compound & theory & remark & result \\
\hline
the gas-phase ligand exchange InH2F + AlH3 → InH3 + AlH2F & CCSD(T)//ωB97X-D3(BJ) & not checked against measurements & enthalpy change from reactants to products at 298 K -113.2 kJ mol⁻¹ \\
reaction HfF4(g) + Si2Cl6(g) → Hf(SiCl3)F3(g) + SiCl3F(g) & r2SCAN-D4//ωB97X-D3(BJ) & not checked against measurements; an atom bridges the metal and another atom in the product & enthalpy change from reactants to products at 298 K 74.8 kJ mol⁻¹ \\
GeH3OH + H2O → GeH2(OH)2 + H2 (gas-phase protonolysis) & ωB97M-V//ωB97X-D3(BJ) & - & enthalpy change from reactants to products at 298 K -34.4 kJ mol⁻¹; Gibbs free energy change for the reaction at 100 °C and 1 bar -22.7 kJ mol⁻¹; Gibbs free energy change for the reaction at 200 °C and 1 bar -20.1 kJ mol⁻¹; Gibbs free energy change for the reaction at 300 °C and 1 bar -17.7 kJ mol⁻¹; Gibbs free energy change for the reaction at 400 °C and 1 bar -15.7 kJ mol⁻¹ \\
protonolysis channel of the gas-phase RhCl3 + CH3C(O)OH reaction leading to Rh(CH3C(O)O)Cl2 + HCl & CCSD(T)//ωB97X-D3(BJ) & the same calculation in ωB97M-V missed its lab check on transition metals' reaction enthalpies; a ground state's spin is unsure; a large T1 diagnostic & enthalpy change from reactants to products at 298 K -34.7 kJ mol⁻¹ \\
gas-phase reaction CH2CCHCHCHCCH → CH2CCHCCCCH + H2 & optB88-vdW//PBE0-D3(BJ) & not checked against measurements & molar enthalpy of reaction at 298 K 159.8 kJ mol⁻¹ \\
the gas-phase insertion Ta(CH3)3Cl2 + SiHCl → Ta(SiHCl2)(CH3)3Cl & r2SCAN-D4//ωB97X-D3(BJ) & the same calculation in ωB97M-V missed its lab check on transition metals' reaction enthalpies & enthalpy change from reactants to products at 298 K -134.0 kJ mol⁻¹ \\
vapor-phase conversion of Ni(CO)3 into NiH(SiCl3)(CO)3 via SiHCl3 oxidative addition & CCSD(T)//ωB97X-D3(BJ) & the same calculation in ωB97M-V missed its lab check on transition metals' reaction enthalpies; the bond is only partly broken in the product & enthalpy change from reactants to products at 298 K -49.4 kJ mol⁻¹ \\
vapor-phase conversion of Mo(CO)5 into MoH(GeH3)(CO)5 via GeH4 oxidative addition & r2SCAN-D4//ωB97X-D3(BJ) & the same calculation in ωB97M-V missed its lab check on transition metals' reaction enthalpies; a species has a lower, rearranged form & enthalpy change from reactants to products at 298 K -30.2 kJ mol⁻¹ \\